Task: estimate the HSE result for N at the O site near the SiO2-on-GaN polar-face interfaces (1.2 Å into the amorphous SiO2 from interface 2, the N face, (000-1), of GaN against SiO2, at a site bonded to 2 Si, Fermi level at the VBM of GaN, against N2 molecules and O2 molecules) (remark: one site in one model; includes a wider rearrangement of the stack; not converged with the cell's size; not checked against measurements).
Answer: formation energy (charge +3) 1.72 eV, formation energy (charge +2) 1.05 eV and formation energy (charge +1) 1.53 eV

Task: estimate the HSE result for interstitial Ga near a-SiO2 on a-InGaZnO4, model 2 (2.3 Å into the amorphous SiO2 from interface 2, bonded to 5 O at charge +3, bonded to 1 O at charge +1, Fermi level at the VBM of amorphous InGaZnO4, against α-Ga) (remark: one site in one model; its depth differs with its charge; a hybrid's energy for a metal is a doubtful reference; not checked against measurements).
Answer: formation energy (charge +2) -3.96 eV

Task: estimate the r²SCAN+rVV10 result for a vacancy on a W site near the hexagonal BN/monolayer WSe2 interface (3.2 Å into the monolayer WSe2 from interface 2, at a site bonded to 6 Se, Fermi level at the VBM of monolayer WSe2, against bcc W) (remark: one site in one model; includes a wider rearrangement of the stack; the carrier is trapped on other atoms nearby; not converged with the cell's size; not checked against measurements).
Answer: formation energy (charge -1) 6.02 eV, formation energy (charge -2) 7.10 eV and formation energy (charge -3) 8.82 eV

Task: estimate the optB88-vdW//rev-vdW-DF2 result for CHCHCCH adsorbed on Pt(111) (remark: the same calculation in rev-vdW-DF2 missed its lab check).
Answer: formation energy (against CH4(g) and H2(g)) 4.43 eV

Q: What does optB88-vdW//rev-vdW-DF2 give for CH3CH(CH3)NCCH3 adsorbate on Al/Cu-terminated θ-phase CuAl2(101) (remark: the same calculation in rev-vdW-DF2 missed its lab check)?
A: The formation energy (against CH4(g), NH3(g) and H2(g)) is 3.40 eV.

Task: estimate the r²SCAN+rVV10//rev-vdW-DF2 result for RuCl2 on Al/Ru-terminated RuAl(110) (remark: the same calculation in rev-vdW-DF2 missed its lab check; the slab's lower magnetic state isn't used).
Answer: formation energy (against Ru(s), HCl(g) and H2(g)) -1.51 eV

Q: What does r²SCAN+rVV10//rev-vdW-DF2 give for BBr2 adsorbed on Mo(111) (remark: the same calculation in rev-vdW-DF2 missed its lab check; some starts fell apart, so it may be short-lived)?
A: The formation energy (against HBr(g), BH3(g) and H2(g)) is -3.68 eV.

Task: estimate the r²SCAN+rVV10//rev-vdW-DF2 result for SiF3* on CsCl-structured RuSi(110), Ru/Si-terminated, precovered with 12.3 F nm⁻² (0.97 nm² cell) (remark: the same calculation in rev-vdW-DF2 missed its lab check on clean surfaces; the surface itself rearranges; the layer rearranges into a lower form than its reference; an adsorbed state may be short-lived; the layer has a lower arrangement that the search missed; may include a further rebuilding of the surface).
Answer: formation energy (against HF(g), SiH4(g) and H2(g)) -4.58 eV